Computed values

ordered InSe0.5S0.5 in R3m by PBEsol => lowest optical phonon at the zone centre (negative if imaginary) 56.62 cm⁻¹
Ag2O in Fm-3m by HSE06 => lowest optical phonon at the zone centre (negative if imaginary) -160.4 cm⁻¹
Hg2MgSe6Zn3 in P3m1 by r²SCAN => lowest optical phonon at the zone centre (negative if imaginary) 18.10 cm⁻¹, mean lattice thermal conductivity at 300 K 1.778 W/(m K), lattice thermal conductivity across the c axis at 300 K 2.292 W/(m K), mean lattice thermal conductivity at 300 K with a single isotope of each element 1.822 W/(m K)
AgMgPd2 in Fm-3m by PET-OMat-S (machine-learned potential) => lowest optical phonon at the zone centre (negative if imaginary) 120.4 cm⁻¹
Ce2Rh in R-3m by PBEsol => lowest optical phonon at the zone centre (negative if imaginary) 51.24 cm⁻¹
ordered In0.4Ga0.6P in I-4m2 by PBEsol => lowest optical phonon at the zone centre (negative if imaginary) 57.30 cm⁻¹, mean lattice thermal conductivity at 300 K 40.76 W/(m K), lattice thermal conductivity across the c axis at 300 K 46.97 W/(m K), mean lattice thermal conductivity at 300 K with a single isotope of each element 42.21 W/(m K)
Br6CsGeSc in P312 by r²SCAN+D3(BJ) => lowest optical phonon at the zone centre (negative if imaginary) 20.85 cm⁻¹, mean electronic relative permittivity 3.428, long-wavelength refractive index (mean over directions) 1.851, birefringence (extraordinary less ordinary index) -0.265
Ge2Mo2NbZr in P4mm by PBEsol => lowest optical phonon at the zone centre (negative if imaginary) 106.9 cm⁻¹
BaRhAg2 in R-3m by PBEsol => lowest optical phonon at the zone centre (negative if imaginary) 51.07 cm⁻¹
ordered Y2P0.5As0.5Bi in P2/m, on the lattice of Sc4PAsBi2 by r²SCAN => lowest optical phonon at the zone centre (negative if imaginary) 73.97 cm⁻¹
OScSe2Y in P4/nmm by MACE-MPA-0 (machine-learned potential) => lowest optical phonon at the zone centre (negative if imaginary) 37.53 cm⁻¹
ordered Al0.5In0.5P0.25As0.25Sb0.5 in Cm by r²SCAN => lowest optical phonon at the zone centre (negative if imaginary) 39.34 cm⁻¹
Ag2AuMg3Pd6 in C2/m, +1.6% biaxial strain in the (001) plane by r²SCAN => lowest optical phonon at the zone centre (negative if imaginary) 51.91 cm⁻¹
NiRu5 in P4/mmm, on the lattice of Fe5Ni by PET-OMat-S (machine-learned potential) => lowest optical phonon at the zone centre (negative if imaginary) 117.1 cm⁻¹
Ag2Br2Cl4InLi in P1 by PBEsol => lowest optical phonon at the zone centre (negative if imaginary) 32.58 cm⁻¹, mean electronic relative permittivity 4.141, long-wavelength refractive index (mean over directions) 2.035
PtS4Sn in Imma by r²SCAN => lowest optical phonon at the zone centre (negative if imaginary) 75.41 cm⁻¹, mean lattice thermal conductivity at 300 K 14.54 W/(m K), mean lattice thermal conductivity at 300 K with a single isotope of each element 14.88 W/(m K)
AlIrZn2 in I-4m2 by PET-OMat-S (machine-learned potential) => lowest optical phonon at the zone centre (negative if imaginary) 104.5 cm⁻¹
HgMn3SeTe3 in P3m1 by PBEsol (remark: not the ground state) => lowest optical phonon at the zone centre (negative if imaginary) 20.32 cm⁻¹
ordered Na0.5Li0.5ZnI3 in Cm by r²SCAN => lowest optical phonon at the zone centre (negative if imaginary) 24.89 cm⁻¹, mean electronic relative permittivity 3.825, long-wavelength refractive index (mean over directions) 1.956
BaCu2MgP2 in P-3m1, +1% biaxial strain in the (11-20) plane, other dimensions held by PBEsol => lowest optical phonon at the zone centre (negative if imaginary) 78.58 cm⁻¹
B2 CoGa in Pm-3m, +3% biaxial strain in the (111) plane by LDA => lowest optical phonon at the zone centre (negative if imaginary) 206.1 cm⁻¹
ZnPtSn in F-43m by PET-MAD-S 1.6 (machine-learned potential) => lowest optical phonon at the zone centre (negative if imaginary) 134.2 cm⁻¹
Bi3CsMg4 in P4/mmm by HSE06 => lowest optical phonon at the zone centre (negative if imaginary) 36.71 cm⁻¹
Co4ZnZr3 in R-3m by MACE-MPA-0 (machine-learned potential) => lowest optical phonon at the zone centre (negative if imaginary) 91.22 cm⁻¹